DFT results

Compound, Symmetry, Case, Functional, Remark, Result, observed
hexagonal MoSeTe, "P6_3mc, No. 186", -, TPSS, -, electron effective mass 0.52 electron masses, -
10H-lead(II) iodide, -, -, r²SCAN+rVV10, -, calculated smallest direct gap 2.605 eV, "PbI2 (P-3m1): band gap 2.32 eV (298 K, direct)"
hexagonal close-packed ruthenium(10-10) surface, -, 18.6-Å-thick slab, GGA-PBE, -, work function 4.77 eV, "work function 4.6 eV (single crystal, (10-10) face, recommended from several methods)"
trigonal HfZrSe4, "P-3m1, No. 164", "I dopant on a Se site (site 4 of 4), site fraction 1/24", PBE+D3(BJ), -, lattice constant a 3.726 Å; lattice constant c 24.48 Å; mean distance from the doped site to its 3 nearest neighbours 2.975 Å; change in volume per atom 1.075 %, -
Ni2GeSi, Pmc21, -, MACE-MPA-0 (machine-learned potential), without LO-TO splitting, highest zone-center phonon 342 cm⁻¹, -
tetragonal MnAu2, "I4/mmm, No. 139", -, MACE-MPA-0 (machine-learned potential), -, volume 17.3 Å³ per atom, -
Ge3Sn, P3m1, "neutral Sn vacancy (site 2 of 2), 32-atom cell", AM05, -, density of states within about 0.4 eV of the Fermi level 0.252 states/eV per atom, -
monoclinic HgZn5Se6, "Pm, No. 6", "neutral Zn vacancy (site 1 of 5), 24-atom simulation cell, with respect to the elemental phases", MACE-MPA-0 (machine-learned potential), -, formation energy 2.45 eV, -
trigonal PdAuSn2(10-10) surface, "P-3m1, No. 164", 14.6-Å-thick slab, r²SCAN, -, work function 4.38 eV, -
AlNi, R-3m, -, GGA-PBEsol, -, calculated band gap 0.00 eV, "AlNi (CsCl structure, Pm-3m): band gap 0 eV (metallic, no gap)"
orthorhombic Al5P2As2Sb(0 1 0) surface, "Imm2, No. 44", 8.1-Å-thick slab, HSE06, -, calculated smallest direct gap 1.751 eV, -
wurtzite indium nitride, "P6_3mc, No. 186", -, GGA-PBE, -, lattice constant a 3.581 Å; lattice constant c 5.788 Å; density 6.657 g/cm³; mean distance to the nearest neighbour 2.183 Å; shortest distance between two atoms 2.183 Å, "a = 3.533, c = 5.692 Å, density 6.81 g/cm³ (298 K)"